Computed values

According to rev-vdW-DF2//r²SCAN+rVV10, the reaction OH* → O* + H* (ligand's decomposition on a metal; following H2O → OH* + H) on Rh(111) surface, no adsorbates or surface termination groups (0.99 nm² slab cell) (remark: not checked against measurements; its electronic state is in doubt; r2SCAN+rVV10's magnetism here may be an artefact) has a reaction energy (negative = exothermic) of -0.22 eV.

According to PBE0-D3(BJ)//ωB97X-D3(BJ), the gas-phase dissociative electron attachment e⁻ + CH2NMe2 → CH3N(CH)CH3 + H⁻ (parent molecule: dimethylaminomethyl radical) (remark: not checked against measurements) has a 0 K thermochemical limit for the reaction of 2.55 eV.

According to DFT (r2SCAN), the Li adatom on the Al/Li-terminated L1_2-Al₃Li(110) surface (surface reconstructed within the as-cleaved cell, lowest-energy structure found) (remark: this method missed its lab check on pure metals' adatoms; this form of the face wouldn't be stable in equilibrium) has a migration energy along [001] of 0.55 eV and a migration barrier across [001] of 0.55 eV.

According to rev-vdW-DF2, the CH₃CHOH adsorbate on Ni(111) has a Bader charge on the adsorbate (net) of -0.11 e, a ΔΦ upon adsorption (1 adsorbate per 0.85 nm²) of -0.77 eV and a top harmonic vibrational frequency of the adsorbed species of 3500 cm⁻¹.